First-principles data

When yttrium(III) selenide (Y2Se3) [R-3m] (element: Se) is calculated with r2SCAN+rVV10, the E_f(V_Se) at the surface is 4.38 eV.